DFT results

1. MgGa2Te4 [P-42m]: M06-SX calculated band gap 1.6 eV
2. Ti2Cu2Si2AsP [P4mm]: DFT-HSE06 calculated band gap 0.0 eV
3. GdCuOSe [P4/nmm]: DFT-PBEsol calculated band gap 1.1 eV
4. WRuAl2 [P4/mmm]: DFT (LDA) calculated band gap 0.0 eV
5. ZrTiTa2Nb4Ge4 [I4mm]: r²SCAN+rVV10 calculated band gap 0.0 eV
6. Ca3SSe2 [Immm]: DFT-HSE06 calculated band gap 3.1 eV
7. Sr3Ti2ZrO9 [P-3m1], ε_biax = +1.2% in the (0001) plane: DFT-HSE06 calculated band gap 3.6 eV
8. AgBS2 [C2/c], ε_biax = -1% in the (001) plane: HSE06+D3 calculated band gap 2.7 eV